Computed values

formula & symmetry & case & method & remark & calculated band gap [eV] \\
\hline
RbHgInBr$_6$ & #149 & using the CsHgInBr$_6$ cell parameters & DFT-HSE06 & doubtful: a control may not isolate what it is meant to, or may not be quite as described & 3.3 \\